mTASK predicts that Li at a substitutional site (site 2 of 2) in trigonal S (sulfur) in P3_2, #145 (sublattice concentration 1/27) has a net spin moment of the cell of 0.996 μB and a largest spin moment on one atom of 0.239 μB. r2SCAN+D3(BJ)-ATM predicts that substitutional Te on the Br site in hexagonal NaIBr2 in P6_3/mmc, #194 (sublattice concentration 1/16) has a net spin moment of the cell of 1 μB and a largest spin moment on one atom of 0.322 μB. r2SCAN+rVV10 gives substitutional Ir on the Zn site in zinc blende ZnTe (sublattice concentration 1/16) a net spin moment of the cell of 3 μB and a largest spin moment on one atom of 1.413 μB. rVV10 gives substitutional Mo on the In site (site 1 of 3) in rhombohedral In7Te10 in R32, #155 (sublattice concentration 1/14) a net spin moment of the cell of 0.995 μB and a largest spin moment on one atom of 0.849 μB.